[PET-MAD-S 1.6 (machine-learned potential)] NbNO5 (P4/nmm) (remark: without LO-TO splitting): top optical phonon = 1066 cm-1
[optB88-vdW] MoSnS₄ (P2/m, no. 10) (remark: without LO-TO splitting): top optical phonon = 336 cm-1
[DFT (PBEsol)] GaNiPdSc (F-43m, no. 216) (remark: without LO-TO splitting): top optical phonon = 255 cm-1
[DFT-LDA] BaSrCl4 (P4/mmm) (remark: without LO-TO splitting): top optical phonon = 217 cm-1
[DFT (PBEsol)] ferruccite (NaBF4) (Cmcm), +2.4% uniaxial strain along [001], other dimensions held (remark: without LO-TO splitting): top optical phonon = 1088 cm-1
[PET-OMat-S (machine-learned potential)] CrLiSe₂ (R-3m, no. 166) (remark: without LO-TO splitting): top optical phonon = 275 cm-1
[PET-OMAD-S (machine-learned potential)] Zn₂Hg₂MgSe₅ (I-4m2, no. 119) (remark: without LO-TO splitting): top optical phonon = 308 cm-1
[PET-OMAD-S (machine-learned potential)] Sn₂Zn₂Se₃Te (P4mm, no. 99) (remark: without LO-TO splitting): top optical phonon = 170 cm-1
[EAM (force field)] Ni₄Pd₃Pt (I4/mmm, no. 139) (remark: without LO-TO splitting): top optical phonon = 256 cm-1
[DFT (PBEsol)] Cu₄Ni₃Co (P-4m2, no. 115) (remark: without LO-TO splitting): top optical phonon = 286 cm-1
[DFT (PBEsol)] Ga₃Sc₆Cd₂Mg (C2/m, no. 12) (remark: without LO-TO splitting): top optical phonon = 326 cm-1
[rev-vdW-DF2] TaZrSTe3 (P3m1) (remark: without LO-TO splitting): top optical phonon = 288 cm-1